Calculated properties

| Compound | Symmetry | Case | Method | Remark | Result | lab value |
|---|---|---|---|---|---|---|
| (0001) hexagonal close-packed technetium surface | - | 13.2 Å thick | revPBE | doubtful: it includes the strain energy of another functional's geometry | surface energy γ 2.07 J/m^2 | - |
| 4H-niobium diselenide | - | ultrathin sheet, number of layers: 1 | PBE+D3(BJ) | doubtful: differences from other cells or methods may come from unequal k-meshes, smearings or other settings | cleaving energy 0.61 J/m^2 | - |
| Mg3SeTe2 | I-4m2 | point defect Mn_Mg (next to 2 Se and 2 Te), 6.67% Mn substitution | PBEsol | - | total magnetic moment per cell 5.001 μB; max. atomic spin moment m_s 4.203 μB | - |
| magnesium arsenide | P4_2/nmc | - | PBEsol | - | unit cell dimension a 8.729 Å; c 12.43 Å | - |
| (110) B1 cesium fluoride surface | - | 8.4 Å thick | HSE06@PBE | - | electron affinity χ 0.66 eV | - |
| CrNbSe4 | Pmn2_1 | ultrathin sheet, layer count 2 | HSE06 | - | magnetic moment per atom 0.48 μ_B/atom | - |
| HfZrO4 | P21/m | (010) surface, 7.1 Å film | PBE | - | computed electronic band gap 3.56 eV | - |
| ilmenite-type ZnGeO3 | R-3 | Ga substituting for Ge, 1 in 8 | PBE | doubtful | total magnetic moment per cell 1 μB | - |
| NbReSi4 | C2/m | (100) surface, 11.9 Å film | PBE | - | density of states within about 0.2 eV of the Fermi energy 0.486 states/eV per atom | - |
| hafnium titanate | I-4m2 | point defect Nb_Ti, -1.6% biaxial strain in the (001) plane, 1/5 doping | PBEsol | - | computed largest energy gap near the Fermi level 2.799 eV; computed ε(lowest unoccupied) − ε(highest occupied) 0.000 eV | HfTiO4 (orthorhombic, Pbcn): optical gap 3.42 eV (nanostructure, nanocrystalline sputtered film, allowed indirect transition, optical transmission) |
| AlIn3P2O10 | P1 | - | revPBE+D3(BJ) | doubtful | directional harmonic mean hole mass ⟨1/m_h*⟩⁻¹ 2.766 m_0 | - |
| HfZrWMo3 | R3m | point defect Ta_Mo, substituted fraction x = 1/12 | PBEsol | - | unit cell dimension a 5.315 Å; c 13.11 Å; average nearest-neighbor distance at the 6-coordinate dopant site 2.693 Å; change in average atomic volume 0.664 % | - |
| CdHgSeTe | R3m | point defect Sb_Se, substituted fraction x = 1/7 | LDA | doubtful | total magnetic moment per cell 0.000 μB; max. atomic spin moment m_s 0.000 μB | - |
| CdZnTe2 | P3m1 | biaxially strained by +2% in the (0001) plane | PBE | - | unit cell dimension a 4.601 Å; c 7.333 Å | - |
| SnGe4SeTe4 | Cm | neutral Te vacancy (site 1 of 4), 30-atom cell | rev-vdW-DF2 | - | computed ε(lowest unoccupied) − ε(highest occupied) 0.000 eV | - |
| MgCu4Sn | F-43m | neutral Cu vacancy, 24-atom cell, from the pure elements | PBEsol | - | E_form 1.19 eV | - |
| 6H-ZnS | P63mc | - | PBEsol | - | computed largest energy gap near the Fermi level 2.109 eV; computed ε(lowest unoccupied) − ε(highest occupied) 2.109 eV | band gap 3.84 eV (6H) |
| (110) Heusler LiAg2Sn surface | - | 6.9 Å thick | PBE | doubtful: it includes the strain energy of another functional's geometry | surface energy γ 0.63 J/m^2 | - |
| (11-20) Ga3As2Sb surface | P3m1 | 8.2 Å thick | PBEsol | - | computed minimum direct band gap 1.028 eV | - |
| rock-salt BaSe | Fm-3m | (110) surface, 9.3 Å film | r2SCAN | - | electron affinity χ 1.77 eV | BaSe (cubic, Fm-3m): electron affinity 0.95 eV (298 K) |
| TaMoSe4 | P-6m2 | neutral point defect V_Se (next to 3 Mo), pure-element reservoirs, 24-atom supercell | r2SCAN+rVV10 | doubtful: it includes the strain energy of another functional's geometry | E_form 3.47 eV | - |
| HfTa3C4 | P-43m | - | PBEsol | - | computed electronic band gap 0.00 eV | - |
| (111) L12 Ni3Fe surface | Pm-3m | 8.0 Å thick | LDA | - | density of states within about 0.2 eV of the Fermi energy 0.835 states/eV per atom; max. atomic spin moment m_s 2.792 μB | - |
| (11-20) MgZnO2 surface | P3m1 | 9.8 Å thick | PBEsol | - | ionization energy 5.76 eV | - |